Formula	Symmetry	experiment	Functional	Energy of formation [eV/atom]
La3In2Al	P-3m1	-	DFT (r2SCAN)	-0.55
orthorhombic AgBr3Na2	#71	-	DFT-PBEsol	-1.24
CsRbPtH2	R3m	-	DFT (r2SCAN)	-0.38
tetragonal AlAu2Pt	#119	-	AM05	-0.38
orthorhombic In3Ti5	#65	-	DFT-PBEsol	-0.16
hexagonal AlC4NbTi6	#187	-	DFT-PBEsol	-0.74
orthorhombic BaO2	#71	BaO2 (I4/mmm): formation enthalpy -634 kJ/mol (298 K)	r²SCAN+D3(BJ)-ATM	-2.05
KTlInTaSe4	I222	-	WC	-0.68
tetragonal Co4FeGa3	#123	-	DFT-PBEsol	-0.26
tetragonal Ag2Cl4Zn	#82	-	DFT-PBEsol	-0.75
hexagonal CuPZn	#189	-	PET-OMAD-S (machine-learned potential)	-0.02
tetragonal La3MnSb	#99	-	hybrid DFT (HSE06)	-0.10